At the SCAN level, rhombohedral barium bismuth tantalum oxide (Ba2BiTaO6) (space group R-3) (remark: doubtful: it includes the strain energy of another functional's geometry) shows a ΔEf of -2.77 eV per atom.
According to PET-MAD-S 1.6 (machine-learned potential), monoclinic lead silicide (PbSi11) (space group Cm) has a ΔEf of 0.12 eV per atom.
According to r2SCAN, tetragonal intermetallic Pt2Ni3 (space group I4/mmm) (remark: doubtful: it includes the strain energy of another functional's geometry) has a ΔEf of -0.02 eV per atom.
According to MACE-MPA-0 (machine-learned potential), orthorhombic ordered Ba0.5Sr0.5Zr0.5Ti0.5O3 (space group Pmm2) has a ΔEf of -3.31 eV per atom.